First-principles data

formula; space group; case; theory; remark; ΔE vs. C2 order [meV/atom]
Ag2Ga2STe3; P1; P1 order with 67% unlike pairs; DFT (LDA); doubtful: it includes the strain energy of another functional's geometry; -0.068
Zn2Cd2S2SeTe; Fmm2; -; PBE0; doubtful: it includes the strain energy of another functional's geometry; 9.122
As2SO2; P1; P1 order with 56% unlike pairs; HSE06+D3; -; -32.83
Li2Al2SeS3; Amm2; P1 order with 50% unlike pairs; optB88-vdW; doubtful: it includes the strain energy of another functional's geometry; 126.3
MgCd2Te3; C222; C222 order with 27% unlike pairs; DFT-r2SCAN; -; -0.006
YScN2; R-3m; -; DFT-r2SCAN; -; -7.479
Cu4Ag2Al9; C2/m; -; SCAN+rVV10; doubtful: it includes the strain energy of another functional's geometry; 3.436
Cu2CdSnS2Se2; P1; P1 order with 50% unlike pairs; r2SCAN-L; doubtful: it includes the strain energy of another functional's geometry; 14.55
Cu2Ga2STe3; P1; P1 order with 50% unlike pairs; DFT-r2SCAN; -; -0.037
Mg2Ge2P3As; Pm; P1 order with 58% unlike pairs; DFT (LDA); doubtful: it includes the strain energy of another functional's geometry; 74.49
Sr3PbCu2O6; P-1; P-1 order with 44% unlike pairs; optB88-vdW; doubtful: it includes the strain energy of another functional's geometry; 2.293